Crystal, Space group, Theory, Result
BaGaCr2O8, P-3, DFT-HSE06, maximum absolute local magnetic moment on Cr (atomic-sphere integration) 0.78 μB
SnInSr2O6, P2_1/c, DFT-HSE06, maximum absolute local magnetic moment on O (atomic-sphere integration) 0.24 μB
Mn2AsO6, P4_2/mnm, DFT-HSE06, maximum absolute local magnetic moment on Mn (atomic-sphere integration) 3.37 μB
BiNa2F6, P4_2/mnm, DFT-HSE06, maximum absolute local magnetic moment on Bi (atomic-sphere integration) 0.15 μB; maximum absolute local magnetic moment on F (atomic-sphere integration) 0.12 μB
Sn5NaBr12, C2/m, DFT-HSE06, maximum absolute local magnetic moment on Sn (atomic-sphere integration) 0.23 μB; maximum absolute local magnetic moment on Br (atomic-sphere integration) 0.11 μB
NiTl2I2Cl2, Fmmm, DFT-HSE06, maximum absolute local magnetic moment on Ni (atomic-sphere integration) 1.64 μB
RhCu2Ba2O6, R-3m, DFT-HSE06, maximum absolute local magnetic moment on Rh (atomic-sphere integration) 0.69 μB; maximum absolute local magnetic moment on Cu (atomic-sphere integration) 0.64 μB; maximum absolute local magnetic moment on O (atomic-sphere integration) 0.16 μB
InMnCeCl6, P-31c, DFT-HSE06, maximum absolute local magnetic moment on Mn (atomic-sphere integration) 4.51 μB; maximum absolute local magnetic moment on Ce (atomic-sphere integration) 0.98 μB
AuMnBr4, P-1, DFT-HSE06, maximum absolute local magnetic moment on Mn (atomic-sphere integration) 4.43 μB; maximum absolute local magnetic moment on Au (atomic-sphere integration) 0.34 μB; maximum absolute local magnetic moment on Br (atomic-sphere integration) 0.12 μB
ZnKFr2F6, Fm-3m, DFT-HSE06, maximum absolute local magnetic moment on Zn (atomic-sphere integration) 0.29 μB; maximum absolute local magnetic moment on F (atomic-sphere integration) 0.12 μB
Ce2Ba2O5, C2/m, DFT-HSE06, maximum absolute local magnetic moment on Ce (atomic-sphere integration) 0.93 μB
Co2Cs3Cl8, R-3m, DFT-HSE06, maximum absolute local magnetic moment on Co (atomic-sphere integration) 3.00 μB; maximum absolute local magnetic moment on Cl (atomic-sphere integration) 0.18 μB